Computed values

Nb1 Pd5 Zn1 in P4/mmm / r²SCAN / CIELAB lightness 83 / color coordinate a* 2 / color parameter b* -1 / CIELAB chroma C* 2
La1 Sr3 Te4 in Cmmm / r²SCAN+rVV10 / CIELAB lightness 46 / color coordinate a* 0.00 / color parameter b* -12 / CIELAB chroma C* 12
ordered Ta₀.₅Nb₀.₅S₂ in P6̄m2 / r²SCAN+rVV10 / CIELAB lightness 60 / color coordinate a* 1 / color parameter b* -5 / CIELAB chroma C* 5
Mg1 Ni1 Pt2 in I4/mmm / r²SCAN / CIELAB lightness 81 / color coordinate a* 1 / color parameter b* 0.00 / CIELAB chroma C* 1
Ga1 Se2 Sn1 in I4/mcm / r²SCAN+rVV10 / CIELAB lightness 63 / color coordinate a* -1 / color parameter b* 2 / CIELAB chroma C* 2
As2 Se1 Te1 Y4 in P2/m / r²SCAN+rVV10 / CIELAB lightness 54 / color coordinate a* -4 / color parameter b* -10 / CIELAB chroma C* 11
Ge1 Hf1 Te1 in P4/nmm / r²SCAN / CIELAB lightness 67 / color coordinate a* 0.00 / color parameter b* -8 / CIELAB chroma C* 8
Co3 Ti2 V1 in P3̄m1 / r²SCAN / CIELAB lightness 76 / color coordinate a* 0.00 / color parameter b* -4 / CIELAB chroma C* 4
ScPdAgIn in F-43m / r²SCAN / CIELAB lightness 70 / color coordinate a* 12 / color parameter b* 11 / CIELAB chroma C* 16
Ba2 In1 Mg1 in Fm3̄m / r²SCAN / CIELAB lightness 84 / color coordinate a* -3 / color parameter b* 2 / CIELAB chroma C* 3
Ag1 Mg3 Sc4 in P4/mmm / r²SCAN / CIELAB lightness 79 / color coordinate a* -1 / color parameter b* 1 / CIELAB chroma C* 1
N1 O1 Ti6 in P3̄1c / r²SCAN / CIELAB lightness 77 / color coordinate a* 2 / color parameter b* 1 / CIELAB chroma C* 2